ilmenite CdSnO3 [R-3], Gd substituting for Cd, 1 in 8 by DD-PBE0 (remark: doubtful) -> total spin moment per cell 7 μB, highest spin magnetic moment among all atomic sites 6.845 μB
CsCr5S8 [C2/m], neutral Cr vacancy (site 3 of 3), 28-atom cell by vdW-DF-cx (remark: not the ground state) -> total spin moment per cell 24 μB, highest spin magnetic moment among all atomic sites 2.961 μB
alpha-cristobalite germanium dioxide [P4_12_12, #92], silver at the germanium position, 1 in 8 by r2SCAN+rVV10 -> total spin moment per cell 1 μB, highest spin magnetic moment among all atomic sites 0.192 μB
BaFe2P2O8 [R-3, #148], germanium at the phosphorus position, 1 in 8 by DFT (r2SCAN) -> total spin moment per cell 33 μB
Ga3AlP3Sb [Pmm2, #25], neutral gallium on the antimony site, 32-atom cell by PBEsol+D3 (remark: doubtful: the moment doesn't fit the electron count, so bands are partly filled on this k-mesh) -> total spin moment per cell 0.586 μB, highest spin magnetic moment among all atomic sites 0.052 μB
Ba2LaTaO6 [R-3], Bi substituting for Ba, 1 in 6 by DFT (PBEsol) -> total spin moment per cell 1 μB, highest spin magnetic moment among all atomic sites 0.235 μB
Nb2Co2GaBi [I-42d, #122], neutral niobium on the gallium site, 24-atom cell by DFT (PBEsol) (remark: doubtful: the moment doesn't fit the electron count, so bands are partly filled on this k-mesh) -> total spin moment per cell 1.333 μB, highest spin magnetic moment among all atomic sites 0.314 μB
rock-salt lead telluride, nickel at the lead position, 1 in 16 by PBEsol+U -> total spin moment per cell 1.998 μB, highest spin magnetic moment among all atomic sites 1.510 μB
thortveitite (scandium disilicate), vanadium at the silicon position, 1 in 8 by r2SCAN+rVV10 -> total spin moment per cell 1 μB, highest spin magnetic moment among all atomic sites 0.779 μB
Ruddlesden-Popper Sr3Mn2O7, neutral strontium monovacancy (9-fold site), 48-atom cell by BEEF-vdW (remark: not the ground state) -> total spin moment per cell 22 μB, highest spin magnetic moment among all atomic sites 2.502 μB
LiCa4B3N6 [Im-3m], Ge substituting for B, 1 in 6 by r2SCAN+rVV10 -> total spin moment per cell 1 μB, highest spin magnetic moment among all atomic sites 0.210 μB
H6AlO4I [C2/c, #15], selenium at the iodine position, 1 in 4 by SOGGA -> total spin moment per cell 1 μB, highest spin magnetic moment among all atomic sites 0.506 μB